Computed values

| Compound | Space group | System | Functional | Distance from the Ta atom to its nearest neighbour, N (charge +2) [Å] | Displacement of the Ta atom from the lattice site (charge +2) [Å] | Distance from the Ta atom to its nearest neighbour, N (charge +1) [Å] | Displacement of the Ta atom from the lattice site (charge +1) [Å] | Distance from the Ta atom to its nearest neighbour, N (charge 0) [Å] | Displacement of the Ta atom from the lattice site (charge 0) [Å] |
|---|---|---|---|---|---|---|---|---|---|
| silicon carbodiimide nitride | #41 | Ta_{C} | r²SCAN | 1.80 | 2.05 | 1.80 | 1.21 | 1.83 | 1.24 |